Calculations on ScGaAl3As5 [Imm2] with r2SCAN yield a directionally averaged hole effective mass (harmonic mean) of 0.497 m₀.

With LDA, we obtain for Si2SeS2 [Cc] a directionally averaged hole effective mass (harmonic mean) of 1.002 m₀.

Calculations on Sr3CaH8 [I4/mmm] with r2SCAN yield a directionally averaged hole effective mass (harmonic mean) of 0.350 m₀.

With r2SCAN+D3(BJ)-ATM, we obtain for ScAlO3 [P21/m] (remark: doubtful) a directionally averaged hole effective mass (harmonic mean) of 2.260 m₀.

Calculations on Ag3SeF [R3] with AK13 yield a directionally averaged hole effective mass (harmonic mean) of 1.026 m₀.

With r2SCAN+D3(BJ)-ATM, we obtain for ordered CdSe0.125Te0.875 [P-4m2] a directionally averaged hole effective mass (harmonic mean) of 0.213 m₀.

Calculations on AgCuMgSiTe4 [I-4] with r2SCAN+rVV10 yield a directionally averaged hole effective mass (harmonic mean) of 0.279 m₀.

Calculations on Pt2P3N [P21] with r2SCAN (remark: doubtful) yield a directionally averaged hole effective mass (harmonic mean) of 0.238 m₀.

Calculations on MgHg2TeSSe [P21] with WC yield a directionally averaged hole effective mass (harmonic mean) of 0.159 m₀.

Calculations on Na2In2S3Se [C2] with MS0 yield a directionally averaged hole effective mass (harmonic mean) of 0.738 m₀.

With PBEsol, we obtain for LiZnBO3 [P-1] (remark: doubtful) a directionally averaged hole effective mass (harmonic mean) of 2.575 m₀.

Calculations on InAl4P5 [I-4] with PBEsol yield a directionally averaged hole effective mass (harmonic mean) of 0.319 m₀, a Voigt–Reuss–Hill shear modulus of 42.86 GPa, an E_Hill of 109.6 GPa, a second-order elastic constant C11 of 130.7 GPa and a second-order elastic constant C12 of 53.60 GPa.

With PBEsol, we obtain for hexagonal potassium antimonide (remark: doubtful) a directionally averaged hole effective mass (harmonic mean) of 1.261 m₀.

With r2SCAN, we obtain for BaSnF4 [Amm2] a directionally averaged hole effective mass (harmonic mean) of 1.945 m₀.

With PBEsol, we obtain for NaLuAs2O6 [R3] a directionally averaged hole effective mass (harmonic mean) of 1.538 m₀.

With mTASK, we obtain for MgSbSe2Br [C2/m] a directionally averaged hole effective mass (harmonic mean) of 1.650 m₀.

Calculations on SnGe3Si6 [I-4m2] with MGGAC yield a directionally averaged hole effective mass (harmonic mean) of 0.218 m₀.

With LDA, we obtain for YMgNS [R-3m] a directionally averaged hole effective mass (harmonic mean) of 1.092 m₀.

With r2SCAN, we obtain for Ag2CdGeSe4 [I-4] a directionally averaged hole effective mass (harmonic mean) of 0.251 m₀ and a maximum zone-centre vibrational frequency of the computational cell of 257.0 cm-1.

Calculations on Sc3InGaN5 [Imm2] with r2SCAN (remark: doubtful) yield a directionally averaged hole effective mass (harmonic mean) of 0.468 m₀.

Calculations on Ba5PbSr2Ta4O18 [P-6] with PBEsol yield a directionally averaged hole effective mass (harmonic mean) of 5.110 m₀ and a maximum zone-centre vibrational frequency of the computational cell of 802.4 cm-1.

With LDA, we obtain for BaMgC2O6 [R-3] (remark: doubtful) a directionally averaged hole effective mass (harmonic mean) of 2.684 m₀.

With rVV10, we obtain for TiSn2S4Se2 [P-3m1] (remark: doubtful: the gap is so narrow that the bands may be inverted) a directionally averaged hole effective mass (harmonic mean) of 0.814 m₀.

With HISS+SOC, we obtain for In2GaAl3As4Sb2 [Cm] a directionally averaged hole effective mass (harmonic mean) of 0.204 m₀ and an energy of mixing ΔE_mix (reference states: In3Al3As4Sb2 and Ga3Al3As4Sb2, both in space group Cm) of 22.91 meV per atom.

With r2SCAN+D3(BJ), we obtain for aluminium niobate [Cmmm] a directionally averaged hole effective mass (harmonic mean) of 1.634 m₀ and a total energy with respect to the I-4m2 structure of -29.68 meV per atom.

Calculations on K2InBr5 [C2] with r2SCAN yield a directionally averaged hole effective mass (harmonic mean) of 3.144 m₀.

Calculations on Bi2AsPSe8 [P1] with rVV10 yield a directionally averaged hole effective mass (harmonic mean) of 0.498 m₀, a Voigt–Reuss–Hill shear modulus of 7.38 GPa, an E_Hill of 20.33 GPa, a Poisson's ratio νH in the Hill approximation of 0.377 and a speed of sound (longitudinal, polycrystalline) of 2.589 km s⁻¹.

With HSE06+D3(BJ), we obtain for As4O2Se3S [P1] a directionally averaged hole effective mass (harmonic mean) of 0.250 m₀, a Voigt–Reuss–Hill shear modulus of 13.96 GPa, an E_Hill of 34.31 GPa, a maximum zone-centre vibrational frequency of the computational cell of 756.3 cm-1 and a Poisson's ratio νH in the Hill approximation of 0.229.

Calculations on sodium hexabromoplatinate [R-3] with r2SCAN+D3(BJ) (remark: doubtful) yield a directionally averaged hole effective mass (harmonic mean) of 3.401 m₀.

Calculations on LiIrBiAsO6 [R3] with HSE06 (remark: doubtful) yield a directionally averaged hole effective mass (harmonic mean) of 3.259 m₀.

Calculations on Al3BN2P2 [P-4m2] with PBEsol (remark: doubtful: the gap is so narrow that the bands may be inverted) yield a directionally averaged hole effective mass (harmonic mean) of 0.422 m₀.

Calculations on Sr2Mg2SiGe [Pmc21] with r2SCAN (remark: doubtful: the gap is so narrow that the bands may be inverted) yield a directionally averaged hole effective mass (harmonic mean) of 0.251 m₀.